At the r2SCAN+rVV10 level, EtOH adsorbed on bare rutile TiO2(110) (coverage 0.87 per nm², intact) shows a shortest bond length between an O atom of the adsorbate and an Ti atom of the surface of 2.14 Å, a minimum H···O distance of the O–H···O hydrogen bonds donated by the adsorbate of 1.90 Å, a largest change in C–O bond distance upon adsorption of 0.023 Å and a largest change in O–H bond distance upon adsorption of 0.023 Å.
According to r2SCAN+rVV10, atomic O adsorbed on bare TiN(111), ending in Ti (coverage 1.08 per nm²) (remark: the slab's magnetism is unchecked; the slab's magnetism is probably much exaggerated) has a shortest bond length between an O atom of the adsorbate and an Ti atom of the surface of 1.96 Å.
According to r2SCAN+rVV10, iPrOH adsorbed on bare C54-TiSi2(001) (coverage 0.64 per nm², intact) (remark: the thin slab distorts; the surface is metastable, as it has a lower form) has a shortest bond length between an O atom of the adsorbate and an Ti atom of the surface of 2.12 Å and a largest change in C–O bond distance upon adsorption of 0.026 Å.